Simulation summary

| crystal | system | theory | remark | Ga 2p3/2 core-level binding energy (CLBE, from the surface's pre-adsorption vacuum level, aligned to one measured peak) [eV] |
|---|---|---|---|---|
| bare a-InGaZnO4 | surface Ga atom (bonded to 3 O, and to Cl of the adsorbate; 1.2 Å below the adsorbate-free surface's top heavy atom) beside intact adsorbed TaCl5, surface coverage 0.86 nm⁻² | r2SCAN ΔSCF on r2SCAN+rVV10 geometries | its lab check passed, but had no case like this; one small patch, and a learned potential made the glass; partly dissociated, with a bond stretched by over 18%; its calibration, in a metal, may not carry over; a bond of the surface opens | 1123.96 |